transition-state theory on rev-vdW-DF2//r²SCAN+rVV10 gives MoCl5 adsorbed on a full inhibitor layer of benzaldehyde (bound by benzaldehyde → benzaldehyde*; 2.2 per nm²), less one molecule per cell, on clean TiN(100) (lateral cell area 1.78 nm², under 10 Pa of gas) (remark: not checked against measurements; its electronic state is in doubt; the inhibitors move aside, over an unknown barrier; with estimated vibrations) a base-10 logarithm of the equilibrium fractional coverage of the intact adsorbate at 400 °C, without reactions of 0.0.
transition-state theory on r²SCAN+rVV10 predicts that H2O adsorbed on a full inhibitor layer of butylphosphonic acid (bound by BuPO3H2 → PC4H10O3* + H*; 3.8 per nm²) on bare C54-TiSi2(001) (1.57 nm² cell, gas at 10 Pa) (remark: this method missed its lab check on layers' densities and losses; includes a rearrangement of the surface; the slab has a lower form) has a base-10 logarithm of the equilibrium fractional coverage of the intact adsorbate at 250 °C, without reactions of -4.2.
transition-state theory on ωB97M-V//r²SCAN+rVV10 predicts that trimethylgallium adsorbed on a full inhibitor layer of aniline (bound by aniline + OH* → C6H6N* + H2O; 4.2 per nm²) on a-HfO₂ slab with 6.7 surface OH per nm² (lateral cell area 1.19 nm², under 10 Pa of gas) (remark: not checked against measurements; one patch of a glass that a learned potential made; with estimated vibrations) has a base-10 logarithm of the equilibrium fractional coverage of the intact adsorbate at 250 °C, without reactions of -6.8.
transition-state theory on optB88-vdW//r²SCAN+rVV10 predicts that HfCl4 adsorbed on a full inhibitor layer of CF3C2H4SH (bound by CF3C2H4SH → C3H4SF3* + ½ H2; 6.1 per nm²) on clean (110) surface of tungsten (lateral cell area 1.48 nm², under 10 Pa of gas) (remark: not checked against measurements; with estimated vibrations) has a base-10 logarithm of the equilibrium fractional coverage of the intact adsorbate at 250 °C, without reactions of -9.2.